First-principles data

We ran r2SCAN+rVV10 on the etch step (*Ge)2(*GeH)Si(OH) + H2O(g) + H2O(g) → (*Ge)(*GeH)Si(OH)2 + *GeH + H2O(g) (H2O breaking the Si-Ge back bond, with a second H2O as the proton's relay) on hydrogen-passivated Si0.5Ge0.5(100)-2×1 surface with a single H bonded to every dimer atom (reacting Si: initial d(Si-O) = 1.66 Å, d(Si-Ge) = 2.39, 2.39, 2.46 Å, 2.39 Å bond broken, 1.22 nm² supercell) (remark: one random arrangement of the alloy) and found that its lower bound on the imaginary frequency of the transition state is 701 1/cm.

We ran r2SCAN+rVV10 on the etch step (*N)3SiF + HCl(g) → (*N)2SiClF + *NH (HCl breaking the Si-N back bond) on amorphous Si3N4 with 4.3 F and 4.3 NH per nm² (at the Si that starts bonded to F at 1.58, N at 1.73, N at 1.77 and N at 1.80 Å, whose 1.77 Å bond breaks, 1.16 nm² cell) (remark: one patch of a glass that a learned potential made; one site of one small amorphous model; the saddle covers only a later part of the step; the surface is metastable, as it has a lower form; so low a frequency is only rough) and found that its lower bound on the imaginary frequency of the transition state is 111 1/cm.